Calculated properties

Calculations on O-adsorbed ZrN(100) (θ = 19.1 O/nm², initially adsorbate-free surface) (A = 0.84 nm² per surface cell) with RPBE//r2SCAN+rVV10 (remark: a rebuilt layer, which a real surface needn't reach; the slab may be too thin) yield an E_vac − EF of 4.63 eV and a work function shift with respect to the unmodified surface of 2.50 eV.
With r2SCAN+rVV10, we obtain for initially bare Rh(111), after adsorbing 1.3 S per nm² (0.75 nm² cell) (remark: r2SCAN+rVV10's magnetism here may be an artefact; this method missed its lab check on level shifts) an E_vac − EF of 5.28 eV and a work function shift with respect to the unmodified surface of 0.04 eV.
Calculations on an adlayer of atomic C on Al-terminated D023-ZrAl3(110) (1.47 nm² cell) with rev-vdW-DF2 (remark: lies above a mixture of thinner and denser layers in rev-vdW-DF2) yield a work function for an areal density of 2.0 adsorbates per nm² of 4.35 eV.
Calculations on initially bare Ag(111), after adsorbing 20.8 O per nm² (0.86 nm² cell) with RPBE//r2SCAN+rVV10 (remark: a rebuilt layer, which a real surface needn't reach; r2SCAN+rVV10 missed its lab check on level shifts; the slab may be too thin) yield an E_vac − EF of 4.80 eV and a work function shift with respect to the unmodified surface of 0.54 eV.
With RPBE on rescaled r2SCAN geometries, we obtain for a free-standing 0.71 nm thick (111) film of Au (Fm-3m) (3 atomic layers, with 6.8 H atoms/nm² adsorbed in an ordered layer on the top face) (remark: this method missed its lab check on elements' work functions) an average work function of the top and bottom surfaces of 4.97 eV.